Computed values

Calculations on the (100) facet of MgCdZn$_3$Te$_5$ in #44 (film thickness 8.8 Å) with HSEsol yield a VBM depth below vacuum of 5.8 eV. With optB88-vdW, we obtain for a (001) slab of KHgSe (slab thickness of about 7 Å, indexed in the ordered cell, K atoms nearest the surface replaced with Tl) a VBM depth below vacuum of 4.2 eV. With HISS, we obtain for the (010) facet of BaScAuSe$_3$ in #11 (film thickness 10.2 Å) a VBM depth below vacuum of 5.7 eV. With r²SCAN, we obtain for the (010) facet of Ca$_2$AlBiO$_6$ in #14 (film thickness 11.1 Å) a VBM depth below vacuum of 6.1 eV. With HSE, we obtain for the (010) facet of Cd$_3$Zn$_2$SeTe$_4$ in #44 (film thickness 8.8 Å) a VBM depth below vacuum of 5.7 eV. With mBEEF, we obtain for the (100) surface of Cs3Rb2I5 in C2/m (15.3 Å film) a VBM depth below vacuum of 5.3 eV. With TM, we obtain for a 2D sheet of CdMn$_2$Br$_6$ in #12 (1 ML) a VBM depth below vacuum of 6.2 eV. Calculations on a sheet of orthorhombic CuGeO3 in Pmma (1 layer) with r²SCAN+D3(BJ) (remark: not the ground state) yield a VBM depth below vacuum of 6.9 eV. With HISS, we obtain for a sheet of MgV2O2F8 in C2/m (3 layers) a VBM depth below vacuum of 12.0 eV. With WC, we obtain for a (110) slab of MgC$_2$ (magnesium acetylide) (approx. thickness 14 Å, Si instead of the outermost C) a VBM depth below vacuum of 5.4 eV. With HSE, we obtain for the (010) surface of PbFe2SnO6 in Pmn21 (11.0 Å film) (remark: not the ground state; doubtful) a VBM depth below vacuum of 5.5 eV. With HSE12, we obtain for the (110) facet of Zn$_2$PAt in #122 (film thickness 8.5 Å) a VBM depth below vacuum of 6.3 eV. With HSE, we obtain for the (010) facet of CdHg$_4$ZnS$_6$ in #8 (film thickness 18.4 Å) a VBM depth below vacuum of 6.3 eV. Calculations on the (11-20) surface of NaLiZnTe2 in P3m1 (13.3 Å film) with HSE yield a VBM depth below vacuum of 5.4 eV. With optB86b-vdW, we obtain for the (010) facet of Pb$_3$S$_2$Se in #15 (film thickness 19.0 Å) a VBM depth below vacuum of 4.5 eV. With MS2, we obtain for the (010) facet of Al$_5$As$_3$Sb$_2$ in #8 (film thickness 4.2 Å) a VBM depth below vacuum of 5.6 eV. With HSE, we obtain for neutral V$_\text{S}$ (site 1 of 2) in a sheet of Mo$_3$S$_2$Se$_4$ (27-site supercell) (remark: doubtful) a VBM depth below vacuum of 5.4 eV. Calculations on the (100) facet of Cs$_2$RbI$_3$ in #71 (film thickness 8.0 Å) with HSE yield a VBM depth below vacuum of 5.6 eV. With r²SCAN, we obtain for the (001) facet of KTlCl$_4$ in #88 (film thickness 15.1 Å) a VBM depth below vacuum of 8.0 eV. Calculations on the (110) facet of BSi$_2$As in #122 (film thickness 3.6 Å) with GGA-PBEsol yield a VBM depth below vacuum of 4.8 eV. Calculations on the (010) facet of InAl$_4$P$_2$As$_3$ in #8 (film thickness 4.0 Å) with r²SCAN+D3(BJ) yield a VBM depth below vacuum of 5.9 eV. With optB86b-vdW, we obtain for the (001) facet of SrZnCl$_4$ in #88 (film thickness 14.3 Å) a VBM depth below vacuum of 7.7 eV. With HISS, we obtain for the (100) facet of YSc$_4$AlN$_6$ in #12 (film thickness 14.2 Å) a VBM depth below vacuum of 3.8 eV. With HSE12, we obtain for the (100) facet of RbCa$_2$Cl$_5$ in #71 (film thickness 6.3 Å) a VBM depth below vacuum of 7.4 eV.